DFT results

At the r²SCAN level, Co-for-Si substitution at the (113) twin interface in TiSi<sub>2</sub> with the C54 structure (substituting for Si 2.1 Å from the boundary plane, one solute atom per 0.72 nm², with a the shortest axis and c the longest) (remark: not checked against measurements) shows a segregation energy from a substitutional site in bulk TiSi2 (negative if bound) of -0.59 eV.